Calculated properties

Within harmonic transition-state theory on rev-vdW-DF2, NH$_{3}$(a) → NH$_{2}$(a) + H(a) on the Mo(110) facet (remark: this method missed its lab check on barriers) is found to have a log10 of the forward rate constant in s⁻¹ at 200 °C of 5.8, a log10 of the forward rate constant in s⁻¹ at 300 °C of 6.9, a log10 of the forward rate constant in s⁻¹ at 400 °C of 7.7, a log10 of the site-normalized backward rate constant in s⁻¹ at unit coverages, 300 °C of -0.5 and a log10 of the reaction probability per gas-surface collision at 300 °C of -0.1.

Within harmonic transition-state theory on r2SCAN+rVV10//rev-vdW-DF2, the decomposition step of surface-bound cyclic C(CH$_{2}$CH$_{3}$)(O)CHCHCHCH to cyclic C(CH$_{2}$CH$_{3}$)(O)CHCCHCH plus adsorbed H on Ir(211) (remark: the same calculation in rev-vdW-DF2 missed its lab check on barriers) is found to have a log10 of the forward rate constant in s⁻¹ at 200 °C of 3.7, a log10 of the forward rate constant in s⁻¹ at 300 °C of 5.4, a log10 of the forward rate constant in s⁻¹ at 400 °C of 6.5 and a log10 of the site-normalized backward rate constant in s⁻¹ at unit coverages, 300 °C of 7.6.

Within harmonic transition-state theory on r2SCAN+rVV10//rev-vdW-DF2, CH$_{3}$CH$_{2}$OH(a) → CH$_{2}$CH$_{2}$OH(a) + H(a) on the W(110) facet (remark: the same calculation in rev-vdW-DF2 missed its lab check on barriers) is found to have a log10 of the forward rate constant in s⁻¹ at 200 °C of 6.5, a log10 of the forward rate constant in s⁻¹ at 300 °C of 7.4, a log10 of the forward rate constant in s⁻¹ at 400 °C of 8.0, a log10 of the site-normalized backward rate constant in s⁻¹ at unit coverages, 300 °C of 0.7 and a log10 of the reaction probability per gas-surface collision at 300 °C of -0.1.

Within harmonic transition-state theory on rev-vdW-DF2, the decomposition of adsorbed cyclo[CH$_{2}$CH$_{2}$CHCHCH] to adsorbed cyclopentadiene and adsorbed H on Ru(0001) (remark: this method missed its lab check on barriers) is found to have a log10 of the forward rate constant in s⁻¹ at 200 °C of 10.8, a log10 of the forward rate constant in s⁻¹ at 300 °C of 11.3, a log10 of the forward rate constant in s⁻¹ at 400 °C of 11.6 and a log10 of the site-normalized backward rate constant in s⁻¹ at unit coverages, 300 °C of 5.9.

the elementary step CH$_{2}$CC* → CHCC* + H* over the silicon-terminated (021) facet of C49-phase TiSi$_{2}$ (axis convention a < c < b) was studied in harmonic transition-state theory on RPBE//rev-vdW-DF2, where its log10 of the forward rate constant in s⁻¹ at 200 °C equals 3.8, its log10 of the forward rate constant in s⁻¹ at 300 °C equals 5.4, its log10 of the forward rate constant in s⁻¹ at 400 °C equals 6.5 and its log10 of the site-normalized backward rate constant in s⁻¹ at unit coverages, 300 °C equals 4.2.

Within harmonic transition-state theory on optB88-vdW//rev-vdW-DF2, the reaction C2H2* → CHC* + H* on Ni/Si-terminated NiSi(010) (axes b < a < c) (remark: the same calculation in rev-vdW-DF2 missed its lab check on barriers) is found to have a log10 of the forward rate constant in s⁻¹ at 200 °C of -1.5, a log10 of the forward rate constant in s⁻¹ at 300 °C of 1.1, a log10 of the forward rate constant in s⁻¹ at 400 °C of 2.9, a log10 of the site-normalized backward rate constant in s⁻¹ at unit coverages, 300 °C of 5.7 and a log10 of the reaction probability per gas-surface collision at 300 °C of 0.0.

F atom transfer from adsorbed SiClF$_{3}$ to the Si-terminated Mo$_{3}$Si(110) surface, leaving SiClF$_{2}$* was studied in harmonic transition-state theory on optB88-vdW//rev-vdW-DF2 (remark: the same calculation in rev-vdW-DF2 missed its lab check on barriers), where its log10 of the forward rate constant in s⁻¹ at 200 °C equals 4.9, its log10 of the forward rate constant in s⁻¹ at 300 °C equals 6.1, its log10 of the forward rate constant in s⁻¹ at 400 °C equals 6.9, its log10 of the site-normalized backward rate constant in s⁻¹ at unit coverages, 300 °C equals 0.3 and its log10 of the reaction probability per gas-surface collision at 300 °C equals -6.7.

Within harmonic transition-state theory on rev-vdW-DF2, the reaction AlH(CH3)2* → AlH(CH3)* + CH3* on Al/Ni-terminated NiAl(110) (remark: this method missed its lab check on barriers) is found to have a log10 of the forward rate constant in s⁻¹ at 200 °C of 8.0, a log10 of the forward rate constant in s⁻¹ at 300 °C of 8.7, a log10 of the forward rate constant in s⁻¹ at 400 °C of 9.2, a log10 of the site-normalized backward rate constant in s⁻¹ at unit coverages, 300 °C of 11.6 and a log10 of the reaction probability per gas-surface collision at 300 °C of 0.0.

SiHCl* dissociation to SiH* + Cl* on Si-terminated RhSi(011), a MnP-type structure indexed with b < a < c was studied in harmonic transition-state theory on optB88-vdW//rev-vdW-DF2 (remark: the same calculation in rev-vdW-DF2 missed its lab check on barriers), where its log10 of the forward rate constant in s⁻¹ at 200 °C equals 9.3, its log10 of the forward rate constant in s⁻¹ at 300 °C equals 9.9, its log10 of the forward rate constant in s⁻¹ at 400 °C equals 10.3 and its log10 of the site-normalized backward rate constant in s⁻¹ at unit coverages, 300 °C equals 9.4.

Within harmonic transition-state theory on RPBE//rev-vdW-DF2, the reaction cyclo[CCCHCHCH]* → CHCHCHCC* on Si-terminated CoSi2(111) is found to have a log10 of the forward rate constant in s⁻¹ at 200 °C of -2.6, a log10 of the forward rate constant in s⁻¹ at 300 °C of 0.2, a log10 of the forward rate constant in s⁻¹ at 400 °C of 2.2 and a log10(k$_{rev}$/s⁻¹) at 300 °C of 5.3.

Within harmonic transition-state theory on optB88-vdW//rev-vdW-DF2, the reaction cyclo[CH2CHCHCHCHCH]* → C6H6* + H* on Rh(111) precovered with 7.9 CO per nm² (1.01 nm² cell) (remark: the same calculation in rev-vdW-DF2 missed its lab check on clean surfaces' barriers) is found to have a log10 of the forward rate constant in s⁻¹ at 200 °C of 9.7, a log10 of the forward rate constant in s⁻¹ at 300 °C of 10.3, a log10 of the forward rate constant in s⁻¹ at 400 °C of 10.7 and a log10 of the site-normalized backward rate constant in s⁻¹ at unit coverages, 300 °C of 4.4.

Al(CH$_{3}$CH(CH$_{2}$)CH$_{3}$)Br* → AlBr* + CH$_{3}$CH(CH$_{2}$)CH$_{3}$* on the Al-terminated γ-TiAl(110) surface was studied in harmonic transition-state theory on RPBE//rev-vdW-DF2, where its log10 of the forward rate constant in s⁻¹ at 200 °C equals 7.7, its log10 of the forward rate constant in s⁻¹ at 300 °C equals 8.5, its log10 of the forward rate constant in s⁻¹ at 400 °C equals 9.0 and its log10 of the site-normalized backward rate constant in s⁻¹ at unit coverages, 300 °C equals 10.2.